First-principles data

Calculations on the (101) surface of Au2Sn (space group I4/mmm) (6.8 Å film) with r2SCAN yield a surface energy σ of 0.40 J m-2.
With HSE06, we obtain for the (001) surface plane of triclinic thallium antimony disulfide (d_slab = 11.2 Å) a surface energy σ of 0.10 J m-2.
Calculations on the (100) surface plane of Ga2Al3PAs4 (space group No. 44) (d_slab = 8.0 Å) with HSE06 yield a surface energy σ of 0.77 J m-2.
Calculations on the (110) surface plane of Ta8Cr (space group No. 139) (d_slab = 13.8 Å) with r²SCAN+rVV10 yield a surface energy σ of 2.85 J m-2.
With PET-OMat-S (machine-learned potential), we obtain for the (100) surface plane of Y3GeTe2 (space group No. 71) (d_slab = 8.4 Å) a surface energy σ of 0.91 J m-2.
Calculations on the (10-10) surface plane of La3Rh2In3 (space group No. 189) (d_slab = 19.8 Å) with r2SCAN yield a surface energy σ of 0.98 J m-2.
Calculations on the (100) surface plane of BaCu2Si (space group No. 59) (d_slab = 6.2 Å) with PET-OMat-S (machine-learned potential) yield a surface energy σ of 0.76 J m-2.
With AM05, we obtain for the (100) surface plane of Zn2Sn2GeO8 (space group No. 12) (d_slab = 10.4 Å) (remark: doubtful: it includes the strain energy of another functional's geometry) a surface energy σ of 0.34 J m-2.
With mBEEF, we obtain for the (11-20) surface plane of Li4ZnN2 (space group No. 166) (d_slab = 5.4 Å) (remark: doubtful: it includes the strain energy of another functional's geometry) a surface energy σ of 0.86 J m-2.
With PET-OMat-S (machine-learned potential), we obtain for the (11-20) surface plane of Ru2CoNi3 (space group No. 156) (d_slab = 3.9 Å) a surface energy σ of 2.51 J m-2.
Calculations on the (11-20) surface plane of GaAl4AsSb4 (space group No. 160) (d_slab = 4.3 Å) with PBEsol yield a surface energy σ of 0.51 J m-2.
With MACE-MPA-0 (machine-learned potential), we obtain for the (10-10) surface plane of BaCu2In (space group No. 194) (d_slab = 11.7 Å) a surface energy σ of 0.72 J m-2.